At the r²SCAN with spin-orbit coupling level, Ga2BiSb2 [Cmc21] shows a momentum-space distance between the Weyl points closest to the Fermi energy, calculated with r2SCAN of 0.00 Å⁻¹.